First-principles data

single oxygen vacancy flanked by 2 N that substitute for 2 O, near the interface of amorphous HfO2 on amorphous In2O3, within non-crystalline HfO2, 2.0 Å from interface no. 1
functional: HSE06
remark: one site in one model; one charge is only metastable; a nearby site is lower; a lower state of another sort isn't counted; includes a wider rearrangement of the stack; an unsure charge correction; this method missed its lab check
trap energy E_T − E_V for the +5/+4 transition, with respect to the a-In2O3 valence band: 2.14 eV